| compound | symmetry | system | functional | remark | isotropic hf interaction constant a of ⁶⁹Ga [MHz] | ⁶⁹Ga anisotropic hyperfine parameter b (A∥ = a + 2b) [MHz] |
|---|---|---|---|---|---|---|
| wurtzite GaN | P63mc | Li on Ga's site next to interstitial Be, charge +1, spin 1/2, about Cs symmetry, nucleus: Ga with 4 N at 1.93 to 1.95 Å, 1.95 Å from the atom with the most spin, mean of 2 alike | PBEsol on HSE06 geometries | the isotropic part lacks core polarization | -65.4 | 2.53 |